Calculated properties

## substitutional Al on the W site in freestanding 2H-WS₂ monolayer
HSE06 results
remark: such sites, shapes and spins missed their lab check
minimum Al–S distance for defect charge +1: 2.38 angstrom
Bader net charge on aluminum in charge state +1: 2.36 e
minimum Al–S distance for defect charge 0: 2.40 angstrom
Bader net charge on aluminum in charge state 0: 2.37 e
minimum Al–S distance for defect charge -1: 2.38 angstrom
Bader net charge on aluminum in charge state -1: 2.38 e